Calculated properties

* amorphous SiO$_{2}$ containing 1.4 free OH per nm², ligand transfer O* + SOBr2 → O-SOBr* + Br*, which hands Br to a top Si atom (originally bonded to 4 O), simulation cell with a 1.45 nm² cross-section parallel to the surface: transition-state theory on HSE06-D3(BJ)//r2SCAN+rVV10 (remark: not checked against measurements; a lower path may exist; one patch of a glass that a learned potential made; the barrier may be largely the molecule's release from another site; the site is in a strained three-membered ring; the surface is metastable, as it has a lower form) log10 of the rate of crossing the barrier in s⁻¹ (from the gas at 1 Torr, per free site, 150 °C) -13.0, log10 of the rate of crossing the barrier in s⁻¹ (from the gas at 1 Torr, per free site, 250 °C) -10.5, log10 of the rate of crossing the barrier in s⁻¹ (from the gas at 1 Torr, per free site, 350 °C) -8.9, log10 of the rate constant of crossing the barrier in s⁻¹ (from the adsorbed state, 150 °C) -9.6, log10 of the rate constant of crossing the barrier in s⁻¹ (from the adsorbed state, 250 °C) -5.3, log10 of the rate constant of crossing the barrier in s⁻¹ (from the adsorbed state, 350 °C) -2.3